DFT results

When an N dangling bond bonded to two Si, close to the interface of Si$_{3}$N$_{4}$ on polar GaN faces (1.8 Å into the amorphous Si3N4 from interface 2, the N face, (000-1), of GaN against Si3N4, total charge 0, reaction: among the atoms of N• + H2, a step that breaks N-H and N-H and forms N-H) is calculated with HSE06 hybrid DFT (remark: one path at one site in one model; a more direct path may be much lower; an end point may not be fully relaxed; more than one step, with one saddle converged; the products have a lower arrangement; not checked against measurements), the energy of the transition state relative to the final state is 0.10 eV.

We ran LAK on r2SCAN geometries on the metal with the most spin at interstitial H (charge 0; with a neutral H atom or a hole on O) in amorphous gallium-zinc oxide (1:5 Ga:Zn) (remark: a learned potential made the glass; the isotropic part lacks core polarization; such forms are almost never the stable ones; some sites aren't minima in HSE06; some sites ionize in HSE06) and found that its isotropic ⁶⁷Zn hyperfine coupling (mean over 9 sites where that is Zn) is -34.0 MHz, its isotropic ⁶⁷Zn hyperfine coupling (lowest of 9 sites where that is Zn) is -64.0 MHz, its isotropic ⁶⁷Zn hyperfine coupling (highest of 9 sites where that is Zn) is 12.0 MHz, its scatter (1σ) of the isotropic ⁶⁷Zn hyperfine coupling (over 9 sites where that is Zn) is 27 MHz, its isotropic ⁶⁷Zn hyperfine coupling (mean over the 3 sites where it's bonded to 3 O and 1 H) is -16.0 MHz and its isotropic ⁶⁷Zn hyperfine coupling (mean over the 6 sites where it's bonded to 4 O and 1 H) is -43.0 MHz.

When an In atom (bonded to 5 O; 2.56 Å from the defect) at an O vacancy (charge +2; the missing O was bonded to 4 In; nearest metals In at 2.2 Å, In at 2.5 Å, In at 2.6 Å, In at 2.6 Å and In at 3.7 Å) in amorphous phase of In-Ga-Zn-O with 10:1:1 cation stoichiometry is calculated with r2SCAN meta-GGA (remark: not checked against measurements; a learned potential made the glass; without the cell's charged background, about 0.2 eV higher per unit of positive charge; with the core hole its sign may differ), the initial-state chemical shift of the In 1s binding energy from its mean in the defect-free film is 0.13 eV and the initial-state contribution to the In 1s binding energy shift, referenced to the same atom with no defect present is 0.06 eV.

When gaseous GaMe2(AsH3) (name: (arsine)dimethylgallium) is calculated with binary-encounter-Bethe (BEB) theory on Hartree-Fock orbitals with an ωB97M-V threshold (remark: not checked against measurements), the maximum total electron-impact ionization cross section is 14.8 Å² and the energy of the electron-impact ionisation cross-section maximum is 65 eV.

When HBr on the GaN(0001) surface with 3/4 ML OH and 1/4 ML H$_{2}$O on the top Ga atoms (coverage 0.95 per nm², reacted: split into Br (unbound) and H (on O), 1 Br-H bond opened) is calculated with rev-vdW-DF2//r2SCAN+rVV10 (remark: not checked against measurements; the slab has an unscreened polarization field; the surface is metastable, as it has a lower form; other products may be lower), the reactive chemisorption energy, gas-phase reference (negative = exothermic) is -0.97 eV.

When atomic S on the Si-terminated C54-TiSi2(111) surface (axes a < b < c, 1.5 S atoms/nm², most stable site) is calculated with rev-vdW-DF2 (remark: the clean surface is partly reconstructed), the maximum relaxation distance of any host atom is 0.48 Å and the energy cost of distorting the host lattice is 0.36 eV.

We ran r2SCAN meta-GGA on a ruthenium substitutional on titanium in titanium trialuminide [I4/mmm, no. 139] (rich conditions defined by equilibrium with the elemental solids or by vacancy formation energies falling to zero, other intermetallic or compound phases disregarded) (remark: not checked against measurements) and found that its solution energy of Ru under Ti-rich conditions, relative to bulk Ru is 0.05 eV and its solution energy of Ru under Al-rich conditions, relative to bulk Ru is -1.69 eV.

When Al$_{12}$Re [Im$\bar{3}$, no. 204] (geometry optimized at the r²SCAN level) is calculated with r2SCAN + SOC + Boltzmann transport with a constant mean free path (remark: not checked against measurements), the transverse ordinary magnetoresistance Δρ/ρ$_{0}$ (three-axis mean, B × mean free path = 100 T·nm) is 2.3 %, the transverse ordinary magnetoresistance Δρ/ρ$_{0}$ (three-axis mean, B × mean free path = 1000 T·nm) is 38 %, the longitudinal orbital magnetoresistance Δρ/ρ at Bℓ = 100 T nm, averaged over three axes is 1.3 % and the longitudinal orbital magnetoresistance Δρ/ρ at Bℓ = 1000 T nm, averaged over three axes is 27 %.

We ran ωB97X-D3(BJ) on gaseous PO2I⁺ (doublet, cation of: iododioxophosphorus) and found that its distance from central P to ligand O is 1.439 Å, its d(P–I) is 2.434 Å, its smallest I–P–O bond angle is 106 °, its largest iodine–phosphorus–oxygen bond angle is 107 ° and its O-P-O bond angle is 147 °.

We ran PBEsol (partly with r2SCAN force constants) + T-matrix and Boltzmann transport on an antimony substitutional on aluminum in aluminium nitride (1E20 defects/cc, defect charge +2, free-carrier scattering off) (remark: the same calculation in r2SCAN missed its lab check on dopants that give free carriers; the defect's scattering is probably a little low) and found that its average inverse relaxation time for phonon-defect scattering at 2 THz (force-constant change ΔK only) is 0.15 ns⁻¹, its average inverse relaxation time for phonon-defect scattering at 3 THz (force-constant change ΔK only) is 0.93 ns⁻¹, its average inverse relaxation time for phonon-defect scattering at 4 THz (force-constant change ΔK only) is 3.0 ns⁻¹, its average inverse relaxation time for phonon-defect scattering at 6 THz (force-constant change ΔK only) is 27 ns⁻¹, its average inverse relaxation time for phonon-defect scattering at 8 THz (force-constant change ΔK only) is 54 ns⁻¹ and its average inverse relaxation time for phonon-defect scattering at 12 THz (force-constant change ΔK only) is 33 ns⁻¹.

When a surface Hf atom (bonded to 6 O; 1.7 Å below the adsorbate-free surface's top heavy atom) beside reacted SiMe3Cl (split into C3H9Si (on N) and Cl (on Hf)) on amino-functionalized (001) facet of monoclinic-phase HfO$_{2}$, carrying 3.8 NH$_{2}$ bridges and 3.8 OH bridges per nm² (surface concentration Γ = 0.95 nm⁻²) is calculated with r2SCAN+rVV10 (remark: the surface is metastable, as it has a lower form; other products may be lower), the shortest Hf–O bond length is 1.96 Å and the distance from Hf to its farthest bonded O neighbor is 2.20 Å.

We ran harmonic transition-state theory on RPBE//rev-vdW-DF2 on the reaction CNH* → CN* + H* on Al/Ni-terminated NiAl(110) precovered with 6.4 CN per nm² (0.94 nm² cell) (remark: the layer rearranges into a higher form than its reference, and a lower one may exist) and found that its log10 of the forward rate constant in s⁻¹ at 200 °C is -3.1, its log10 of the forward rate constant in s⁻¹ at 300 °C is -0.4, its log10 of the forward rate constant in s⁻¹ at 400 °C is 1.6 and its log10 of the site-normalized backward rate constant in s⁻¹ at unit coverages, 300 °C is 2.5.

We ran RPBE//rev-vdW-DF2 on adsorbed BH$_{2}$F on W(110) (remark: the same calculation in rev-vdW-DF2 missed its lab check on binding energies) and found that its harmonic Gibbs free energy of adsorption at 10 Pa and 200 °C is -0.49 eV, its harmonic Gibbs free energy of adsorption at 10 Pa and 300 °C is -0.24 eV and its harmonic Gibbs free energy of adsorption at 10 Pa and 400 °C is 0.01 eV.

When a Ga atom (bonded to 4 O; 3.99 Å from the defect) at an O vacancy (charge 0; the missing O was bonded to 1 In, 1 Ga and 1 Zn; nearest metals Ga at 1.5 Å, In at 1.9 Å, Zn at 3.0 Å, Zn at 3.4 Å and Zn at 3.7 Å) in low-density a-InGaZnO$_{4}$ (ρ = 5.24 g/cm³) is calculated with r2SCAN meta-GGA (remark: such values missed their lab check; a learned potential made the glass; the sign means little, as η is near 1), the quadrupole interaction constant C_Q of the ⁷¹Ga nucleus is -17.8 MHz and the asymmetry parameter η of the electric field gradient tensor is 0.97.

When the gas-phase dissociative electron attachment e⁻ + nPrSH → CH2CH2SH + CH3⁻ (parent molecule: 1-propanethiol) is calculated with r2SCAN-D4//ωB97X-D3(BJ) (remark: not checked against measurements), the 0 K thermochemical threshold energy is 3.48 eV.

We ran rev-vdW-DF2 on BH$_{2}$OC(CH$_{3}$)(CHC(CH$_{3}$)(O))(a) → BHOC(CH$_{3}$)(CHC(CH$_{3}$)(O))(a) + H(a) on iridium(111) (remark: the barrier may be far too high, as the path may not begin at the reactant's lowest pose; an earlier saddle may be higher) and found that its r(B···H) of the scissile bond in the transition structure is 2.05 Å, its imaginary frequency of the transition state (magnitude, rigid slab) is 323 cm⁻¹, its transition-state net Bader charge of the adsorbate is -0.13 e and its ZPVE correction to the forward barrier height is -0.04 eV.

We ran r2SCAN-D4/SMD//B3LYP-D4 on Si-Ge bond oxidation in an aqueous medium with HO$_{2}$⁻ as the oxidant (SiGe represented by a Si(GeH$_{3}$)$_{2}$F-GeH$_{3}$ cluster) (multistep oxidation in 1 M etchant with 3 extra explicit solvent waters) (remark: this method missed its lab check; rough, as its top isn't a saddle; ωB97M-V's barriers for Ge and SiGe are far above those from measured etch rates) and found that its ΔG‡(25 °C, largest rise from reactants or any earlier minimum, incl. off-path) is 42.9 kJ mol⁻¹ and its log10(k$_{Eyring}$/s⁻¹) per bond at 25 °C with 1 mol/L etchant is 5.3.

When an O atom (neighbours Ga at 1.83 Å (which has 4 O), Zn at 1.95 Å (4 O), Zn at 1.95 Å (4 O)) in amorphous phase of In-Ga-Zn-O with 1:3:6 cation stoichiometry (sample 3, generated by quenching, no defect introduced, smeared by 1 eV, energy axis anchored to the peak position measured for ZnO) is calculated with LAK with a full core hole on r2SCAN geometries (remark: such values missed their lab check; a learned potential made the glass), the rising-edge energy at 0.25 Mb in the O K-edge absorption spectrum is 532.16 eV, the intensity-weighted mean energy of the O K-edge absorption (528–548 eV) is 538.60 eV, the photon energy of the 1st of 2 absorption maxima at the oxygen K edge is 536.0 eV and the energy of the 2nd of 2 peaks in the O K-edge XANES is 544.4 eV.

When an O atom (bonded to 3 In and 1 Zn at 1.91 to 2.17 Å) in amorphous In-Ga-Zn oxide (In:Ga:Zn = 5:1:3) (defect-free, quenched sample 1) is calculated with LAK on r2SCAN geometries (remark: such values missed their lab check; a learned potential made the glass), the nuclear quadrupole coupling constant C_Q of ¹⁷O is -2.31 MHz.

We ran r2SCAN+rVV10 on an F atom (bonded to Mo, and to Mo of the surface; F-Mo 1.96 Å, F-surface Mo 2.23 Å; one of 2 alike) of intact adsorbed MoF6 on bare Mo(110) (coverage 0.89 per nm²) (remark: at best metastable, as a reacted form is lower) and found that its height h above the top non-H atom of the adsorbate-free slab is 2.3 Å.

When Al(CH3C(O)CHC(O)CH3)Cl$_{2}$ adsorbed at the Al/Co-terminated (110) face of CoAl (acac: acetylacetonate) is calculated with rev-vdW-DF2 (remark: this method missed its lab check), the E$_{ad}$ (negative = bound) is -2.12 eV and the ΔE$_{form}$, energy zero set by solid Al and CH$_{4}$, H$_{2}$O, HCl and H$_{2}$ gases is -1.02 eV.

When antipolar orthorhombic (Pbca) ZrO$_{2}$ co-doped with 12.5 cat.% Al and 12.5 cat.% Ta (σ = 0, single SQS configuration, Zr$_{24}$Al$_{4}$Ta$_{4}$O$_{64}$) is calculated with r2SCAN+rVV10 (remark: not checked against measurements), the energy difference from the polar Pca2_1 phase, E − E(Pca2_1) is 25.4 meV per formula unit.

We ran PBE0-D3(BJ) on r2SCAN+rVV10 geometries on the reaction Si-O + H2O → Si-OH + H-O of one molecule with one Si-O bond in SiO$_{2}$ glass (for one 1.63 Å Si–O bond chosen for its low-energy transition state, attacked Si coordinated by 4 O, leaving O by 2 Si, Si–O–Si angle 117°) (remark: not checked against measurements; a learned potential made the glass) and found that its energy of the unreacted molecule adjacent to the bond vs. the isolated molecule and guest-free glass is -0.33 eV.

When the etch step *ZrF5 + *O + HF(g) + HF(g) → *ZrF5-F + *O-H + HF(g) (HF splitting its H-F bond over ZrF5 and O, with a second HF as the proton's relay) on fluorinated monoclinic ZrO2(-111), with 18.0 F per nm² (periodic slab with a lateral area of 1.33 nm²) is calculated with r2SCAN+rVV10 (remark: other bonds change too; the saddle covers only a later part of the step; the surface is metastable, as it has a lower form; charges from the smooth valence density), the net Bader charge on the O atom involved in the reaction at the transition state is -1.31 e and the net Bader charge on the Zr atom involved in the reaction at the transition state is 2.80 e.